Computed values

Si(100)-(2×1):Cl (one Cl on each dimer atom) with 3.4 Cl per nm² replaced by F, removal of one surface atom as SiF(g), cell area 1.18 nm² / HSE06//r2SCAN+rVV10 (remark: not checked against measurements; an upper bound) / removal energy (at the easiest site found, with any ligands taken from the surface) 6.00 eV
O-covered Al(110) at a coverage of 4.4 O atoms/nm², starting from the clean surface, removal of one surface atom as AlO(g), cell area 0.90 nm² / r2SCAN+rVV10 (remark: not checked against measurements; a rebuilt layer, which a real surface needn't reach; an upper bound) / removal energy (at the easiest site found, with any ligands taken from the surface) 6.34 eV